DFT results

Task: estimate the HSE06 hybrid DFT result for trigonal Ir9Nb2Hf in P-3m1, trigonal.
Answer: bulk modulus K 341 GPa

Task: estimate the MACE-MPA-0 (machine-learned potential) result for the (010) facet of monoclinic HgCd3S3Se in Cm, monoclinic (6.3 Å thin film).
Answer: γ_surf 0.26 J m-2

Q: What does HSE06 hybrid DFT give for a (001) film of Ti5WRu6 (about 13 Å thick ({110} on the underlying cubic axes))?
A: The calculated energy band gap is 0.00 eV.

Task: estimate the DFT (PBEsol) result for the (001) surface of FePt2 in I4/mmm (11.3 Å film).
Answer: mean nearest-neighbor separation 2.602 Å, slab thickness d between the centres of the outermost atoms 9.140 Å and minimum distance between any two atoms 2.584 Å

Q: What does HSE06 hybrid DFT give for a two-dimensional (2D) nanosheet of PtHf2Se4Te2 (remark: doubtful)?
A: The IP is 5.16 eV.

Q: What does DFT-LDA give for the (0001) facet of rhombohedral Ni3Ge2 in R-3m, rhombohedral (12.2 Å thin film)?
A: The electronic density of states near the Fermi level (within about 0.2 eV) is 0.612 states/eV per atom.

Task: estimate the MACE-MPA-0 (machine-learned potential) result for trigonal Ti8Si2C3N3 in P-3m1, trigonal.
Answer: bulk modulus K 212 GPa

Task: estimate the MACE-MPA-0 (machine-learned potential) result for the (110) facet of L10 NiFe (5.2 Å thin film).
Answer: γ_surf 2.39 J m-2

Task: estimate the DFT (PBEsol) result for orthorhombic Co6Ti5Sc in Immm, orthorhombic.
Answer: calculated energy band gap 0.00 eV

Task: estimate the AM05 result for orthorhombic Fe2CsSbP in Cmcm, orthorhombic.
Answer: total magnetic moment per atom 0.24 μ_B/atom

Task: estimate the PBEsol+SOC result for the (10-10) facet of trigonal NiPtCo2Fe2 in P-3m1, trigonal (3.5 Å thin film).
Answer: γ_surf 2.44 J m-2

Task: estimate the HISS result for Cd4GaP7 in P1 (middle pair) (remark: doubtful: it includes the strain energy of another functional's geometry).
Answer: energy change ΔE on forming the pair from isolated defects -0.220 eV